{"compound": "Sn2Ca6NH", "space_group": "Fm-3m", "system": "temp. 300 K", "method": "r²SCAN", "κ_lat [W/(m K)]": 3.8, "isotopically pure κph [W/(m K)]": 3.9, "lattice thermal conductivity at a grain size of 100 nm [W/(m K)]": 2.9, "lattice component of thermal diffusivity [mm²/s]": 2.5, "volumetric heat capacity at constant volume [MJ/(m³ K)]": 1.53, "anharmonic phonon linewidth as a percentage of phonon frequency (weighted by heat capacity)": 2.1}
{"compound": "ScIn3S6", "space_group": "P21/m", "system": "at 300 K", "method": "r²SCAN", "κ_lat [W/(m K)]": 1.2, "isotopically pure κph [W/(m K)]": 1.2, "lattice thermal conductivity at a grain size of 100 nm [W/(m K)]": 1.0, "lattice component of thermal diffusivity [mm²/s]": 0.66, "volumetric heat capacity at constant volume [MJ/(m³ K)]": 1.82, "anharmonic phonon linewidth as a percentage of phonon frequency (weighted by heat capacity)": 4.8}
{"compound": "InSiS3", "space_group": "C2/m", "system": "temp. 300 K", "method": "r²SCAN+rVV10", "lattice contribution to the thermal conductivity parallel to a [W/(m K)]": 1.4, "lattice thermal conductivity κl in the b direction [W/(m K)]": 6.1, "κph ∥ c [W/(m K)]": 0.92}
{"compound": "CdMg2O3", "space_group": "P-3m1", "system": "temp. 300 K", "method": "r²SCAN", "lattice contribution to the thermal conductivity parallel to a [W/(m K)]": 12, "lattice thermal conductivity κl in the b direction [W/(m K)]": 12, "κph ∥ c [W/(m K)]": 7.9}
{"compound": "InGaS3", "space_group": "Cmc21", "system": "at 300 K", "method": "r²SCAN+rVV10", "κ_lat [W/(m K)]": 5.6, "isotopically pure κph [W/(m K)]": 5.6, "lattice thermal conductivity at a grain size of 100 nm [W/(m K)]": 2.8, "lattice component of thermal diffusivity [mm²/s]": 3.3, "volumetric heat capacity at constant volume [MJ/(m³ K)]": 1.68, "anharmonic phonon linewidth as a percentage of phonon frequency (weighted by heat capacity)": 2.0}
{"compound": "USb2O6", "space_group": "C2/m", "system": "temp. 600 K", "method": "r²SCAN+rVV10", "lattice contribution to the thermal conductivity parallel to a [W/(m K)]": 2.2, "lattice thermal conductivity κl in the b direction [W/(m K)]": 4.8, "κph ∥ c [W/(m K)]": 1.2}
{"compound": "Al2Se2S", "space_group": "Imm2", "system": "at 600 K", "method": "r²SCAN+rVV10", "κ_lat [W/(m K)]": 5.9, "isotopically pure κph [W/(m K)]": 6.0, "lattice thermal conductivity at a grain size of 100 nm [W/(m K)]": 4.1, "lattice component of thermal diffusivity [mm²/s]": 3.5, "volumetric heat capacity at constant volume [MJ/(m³ K)]": 1.68, "anharmonic phonon linewidth as a percentage of phonon frequency (weighted by heat capacity)": 2.0}
{"compound": "Na2Y2O7B2", "space_group": "P21/c", "system": "temp. 300 K", "method": "r²SCAN", "lattice contribution to the thermal conductivity parallel to a [W/(m K)]": 1.3, "lattice thermal conductivity κl in the b direction [W/(m K)]": 1.5, "κph ∥ c [W/(m K)]": 1.6}